Computed values

transition-state theory on PBEsol with r²SCAN+rVV10's prefactor predicts that the Ir monomer at an A step (square microfacet) on Os(0001) (remark: the same calculation in r2SCAN+rVV10 missed its lab check on barriers; the prefactor is assumed, and may be tenfold off) has a Γex per path for step descent at 25 °C of 4.4e-06 s⁻¹, a Γex per path for step descent at 100 °C of 0.017 s⁻¹, a Γex per path for step descent at 250 °C of 210 s⁻¹ and a Γex per path for step descent at 400 °C of 38000 s⁻¹.
transition-state theory on RPBE with r²SCAN+rVV10's prefactor gives the Cu monomer at an A step (square microfacet) on Re(0001) (remark: the same calculation in r2SCAN+rVV10 missed its lab check on barriers; the prefactor is assumed, and may be tenfold off) a Γex per path for step descent at 25 °C of 0.0018 s⁻¹, a Γex per path for step descent at 100 °C of 2.0 s⁻¹, a Γex per path for step descent at 250 °C of 5700 s⁻¹ and a Γex per path for step descent at 400 °C of 470000 s⁻¹.
transition-state theory on RPBE with PBEsol's prefactor gives a single Fe adatom at an A step (with a square microfacet) of Ru(0001) (remark: the same calculation in r2SCAN+rVV10 missed its lab check on barriers; the prefactor is assumed, and may be tenfold off) a Γex per path for step descent at 25 °C of 150 s⁻¹, a Γex per path for step descent at 100 °C of 17000 s⁻¹, a Γex per path for step descent at 250 °C of 4e+06 s⁻¹ and a Γex per path for step descent at 400 °C of 8.1e+07 s⁻¹.
transition-state theory on RPBE with r²SCAN+rVV10's prefactor gives a single Mg adatom at a B step (with a triangular microfacet) of Al(111) (remark: the same calculation in r2SCAN+rVV10 missed its lab check on barriers; the prefactor is assumed, and may be tenfold off; only a scale, as the barrier is under 3 kT) a Γex per path for step descent at 25 °C of 5.4e+11 s⁻¹, a Γex per path for step descent at 100 °C of 7.5e+11 s⁻¹, a Γex per path for step descent at 250 °C of 1.1e+12 s⁻¹ and a Γex per path for step descent at 400 °C of 1.3e+12 s⁻¹.
transition-state theory on r²SCAN+rVV10 with PBEsol's prefactor gives the Al monomer at an A step (square microfacet) on Hf(0001) (remark: this method missed its lab check on barriers; the slab's magnetism may be an artefact; the prefactor is assumed, and may be tenfold off) a Γex per path for step descent at 25 °C of 18000 s⁻¹, a Γex per path for step descent at 100 °C of 920000 s⁻¹, a Γex per path for step descent at 250 °C of 8.2e+07 s⁻¹ and a Γex per path for step descent at 400 °C of 1e+09 s⁻¹.
transition-state theory on PBEsol with r²SCAN+rVV10's prefactor predicts that a lone Pd adatom on stepped Ag(111) at the B step (triangular microfacet) (remark: the same calculation in r2SCAN+rVV10 missed its lab check on barriers; the prefactor is assumed, and may be tenfold off; only a scale, as the barrier is under 3 kT) has a Γex per path for step descent at 25 °C of 1.1e+11 s⁻¹, a Γex per path for step descent at 100 °C of 1.9e+11 s⁻¹, a Γex per path for step descent at 250 °C of 3.7e+11 s⁻¹ and a Γex per path for step descent at 400 °C of 5.3e+11 s⁻¹.
transition-state theory on r²SCAN+rVV10 with PBEsol's prefactor gives a single Pt adatom at an A step (with a square microfacet) of Rh(111) (remark: this method missed its lab check on barriers; the slab's magnetism may be an artefact; the prefactor is assumed, and may be tenfold off) a Γex per path for step descent at 25 °C of 290000 s⁻¹, a Γex per path for step descent at 100 °C of 6.4e+06 s⁻¹, a Γex per path for step descent at 250 °C of 2.2e+08 s⁻¹ and a Γex per path for step descent at 400 °C of 1.6e+09 s⁻¹.
transition-state theory on PBEsol gives the Ir monomer at an A step (square microfacet) on Ti(0001) (remark: the same calculation in r2SCAN+rVV10 missed its lab check on barriers; the adatom is metastable, as it's lower once it enters or rearranges the surface; the program warned about an electronic state; the prefactor is assumed, and may be tenfold off) a Γex per path for step descent at 25 °C of 1.2e+06 s⁻¹, a Γex per path for step descent at 100 °C of 2.2e+07 s⁻¹, a Γex per path for step descent at 250 °C of 5.8e+08 s⁻¹ and a Γex per path for step descent at 400 °C of 3.6e+09 s⁻¹.